Simulation summary

According to r2SCAN+U, trigonal KTlNpCl₆ [P3̄1c] has an average Bader volume per K atom of 22.0 Å3, an average Bader volume per Tl atom of 34.1 Å3, an average Bader volume per Np atom of 18.4 Å3 and an average Bader volume per Cl atom of 36.2 Å3. According to r2SCAN+U, trigonal HgFePuO₆ [P3̄1c] has an average Bader volume per Hg atom of 17.9 Å3, an average Bader volume per Fe atom of 7.7 Å3, an average Bader volume per Pu atom of 13.1 Å3 and an average Bader volume per O atom of 13.4 Å3. According to r2SCAN+rVV10, La3SnS2 [Immm] has an average Bader volume per La atom of 23.7 Å3, an average Bader volume per Sn atom of 41.0 Å3 and an average Bader volume per S atom of 30.0 Å3. At the r2SCAN+rVV10 level, triclinic FrPH [P1] shows an average Bader volume per Fr atom of 45.4 Å3, an average Bader volume per P atom of 33.4 Å3 and an average Bader volume per H atom of 11.2 Å3. According to r2SCAN, YCo2In5 [Immm] has an average Bader volume per Y atom of 19.1 Å3, an average Bader volume per Co atom of 17.9 Å3 and an average Bader volume per In atom of 22.7 Å3. According to r2SCAN, Ta2W [Cmcm] has an average Bader volume per Ta atom of 16.1 Å3 and an average Bader volume per W atom of 19.5 Å3. At the r2SCAN+rVV10 level, monoclinic FrPd₂Cl₈ [P2/m] shows an average Bader volume per Fr atom of 42.2 Å3, an average Bader volume per Pd atom of 13.3 Å3 and an average Bader volume per Cl atom of 28.3 Å3. At the r2SCAN level, hexagonal Ac₃UO₆Cl₃ [P6₃/m] shows an average Bader volume per Ac atom of 21.2 Å3, an average Bader volume per U atom of 14.3 Å3, an average Bader volume per O atom of 13.1 Å3 and an average Bader volume per Cl atom of 27.8 Å3. At the r2SCAN level, orthorhombic Ra(HF₂)₂ [Fddd] shows an average Bader volume per Ra atom of 28.8 Å3, an average Bader volume per H atom of 0.9 Å3 and an average Bader volume per F atom of 18.4 Å3. At the r2SCAN level, orthorhombic PrGeSi [Imma] shows an average Bader volume per Pr atom of 21.4 Å3, an average Bader volume per Ge atom of 23.8 Å3 and an average Bader volume per Si atom of 21.7 Å3. At the r2SCAN level, YAg3Sc2S6 [C2/m] shows an average Bader volume per Ag atom of 21.6 Å3, an average Bader volume per Y atom of 14.0 Å3, an average Bader volume per Sc atom of 10.2 Å3 and an average Bader volume per S atom of 26.7 Å3. According to r2SCAN, tetragonal Mg₂FeIr₅B₂ [P4/mbm] has an average Bader volume per Mg atom of 5.0 Å3, an average Bader volume per Fe atom of 9.5 Å3, an average Bader volume per Ir atom of 19.2 Å3 and an average Bader volume per B atom of 6.3 Å3. At the r2SCAN level, monoclinic BaAcTcN₄ [P2₁/m] shows an average Bader volume per Ba atom of 26.9 Å3, an average Bader volume per Ac atom of 22.7 Å3, an average Bader volume per Tc atom of 11.6 Å3 and an average Bader volume per N atom of 18.5 Å3. At the r2SCAN+rVV10 level, trigonal Ni₂AsSe₃ [P3̄m1] shows an average Bader volume per Ni atom of 10.8 Å3, an average Bader volume per As atom of 19.7 Å3 and an average Bader volume per Se atom of 21.0 Å3. At the r2SCAN level, tetragonal MgCrRu₂ [P4/mmm] shows an average Bader volume per Mg atom of 5.0 Å3, an average Bader volume per Cr atom of 9.5 Å3 and an average Bader volume per Ru atom of 20.3 Å3. At the r2SCAN+rVV10 level, monoclinic C₁₅H₁₁BrF₃NO₂S [P2₁] shows an average Bader volume per C atom of 9.3 Å3, an average Bader volume per H atom of 6.5 Å3, an average Bader volume per O atom of 13.3 Å3, an average Bader volume per N atom of 10.4 Å3, an average Bader volume per S atom of 23.9 Å3 and an average Bader volume per Br atom of 37.8 Å3. According to r2SCAN, tetragonal CsV₂OS₂ [P4/mmm] has an average Bader volume per Cs atom of 33.3 Å3, an average Bader volume per V atom of 9.7 Å3, an average Bader volume per O atom of 12.1 Å3 and an average Bader volume per S atom of 27.2 Å3. According to r2SCAN+U, triclinic Ba₄UPu₃O₁₂ [P1̄] has an average Bader volume per Ba atom of 24.4 Å3, an average Bader volume per U atom of 15.1 Å3, an average Bader volume per Pu atom of 16.4 Å3 and an average Bader volume per O atom of 15.0 Å3. At the r2SCAN+rVV10 level, Ca3BiP [P2/m] shows an average Bader volume per Ca atom of 16.0 Å3, an average Bader volume per Bi atom of 59.3 Å3 and an average Bader volume per P atom of 44.1 Å3. According to r2SCAN+rVV10, trigonal K₆OTe₂ [P3̄m1] has an average Bader volume per K atom of 23.2 Å3, an average Bader volume per O atom of 22.0 Å3 and an average Bader volume per Te atom of 62.0 Å3. According to r2SCAN, gamma′-tetrairon nitride [Pm3̄m] has an average Bader volume per Fe atom of 11.5 Å3 and an average Bader volume per N atom of 8.3 Å3. At the r2SCAN level, orthorhombic Ca₂MnP₂ [Ibam] shows an average Bader volume per Ca atom of 14.4 Å3, an average Bader volume per Mn atom of 12.9 Å3 and an average Bader volume per P atom of 34.5 Å3. According to r2SCAN+rVV10, monoclinic C₁₀H₉ClCuN₂O₅ [C2/m] has an average Bader volume per N atom of 12.9 Å3, an average Bader volume per H atom of 5.6 Å3, an average Bader volume per Cu atom of 10.7 Å3, an average Bader volume per C atom of 10.1 Å3, an average Bader volume per O atom of 16.5 Å3 and an average Bader volume per Cl atom of 5.5 Å3. According to r2SCAN+rVV10, AgPbBrCl2 [P21/m] has an average Bader volume per Ag atom of 21.2 Å3, an average Bader volume per Pb atom of 23.5 Å3, an average Bader volume per Br atom of 31.0 Å3 and an average Bader volume per Cl atom of 28.2 Å3. At the r2SCAN level, tetragonal NaAmW₂O₈ [I4̄] shows an average Bader volume per Na atom of 8.2 Å3, an average Bader volume per Am atom of 16.9 Å3, an average Bader volume per W atom of 10.0 Å3 and an average Bader volume per O atom of 14.2 Å3. According to r2SCAN, tetragonal Fe₅Al₄Si [P4/mmm] has an average Bader volume per Fe atom of 16.3 Å3, an average Bader volume per Al atom of 6.9 Å3 and an average Bader volume per Si atom of 10.4 Å3. At the r2SCAN level, V3Cr2Al [P4/mmm] shows an average Bader volume per V atom of 12.3 Å3, an average Bader volume per Cr atom of 14.2 Å3 and an average Bader volume per Al atom of 15.2 Å3. At the r2SCAN level, monoclinic Co₂In₉ [P2₁/c] shows an average Bader volume per Co atom of 15.3 Å3 and an average Bader volume per In atom of 22.4 Å3. According to r2SCAN+rVV10, C12H12CoN2O6V2 [P-1] has an average Bader volume per N atom of 12.8 Å3, an average Bader volume per H atom of 6.3 Å3, an average Bader volume per Co atom of 10.2 Å3, an average Bader volume per V atom of 7.8 Å3, an average Bader volume per C atom of 10.1 Å3 and an average Bader volume per O atom of 17.5 Å3. According to r2SCAN, tetragonal HoNi₉In₂ [P4/mbm] has an average Bader volume per Ho atom of 15.3 Å3, an average Bader volume per Ni atom of 12.5 Å3 and an average Bader volume per In atom of 16.1 Å3. At the r2SCAN level, monoclinic Ca₃PbTi₄O₁₂ [Pm] shows an average Bader volume per Ca atom of 11.5 Å3, an average Bader volume per Pb atom of 17.9 Å3, an average Bader volume per Ti atom of 6.8 Å3 and an average Bader volume per O atom of 12.5 Å3. At the r2SCAN level, Na4(AsO4)(OH) [Pnma] shows an average Bader volume per Na atom of 8.4 Å3, an average Bader volume per H atom of 3.4 Å3, an average Bader volume per As atom of 8.0 Å3 and an average Bader volume per O atom of 18.1 Å3.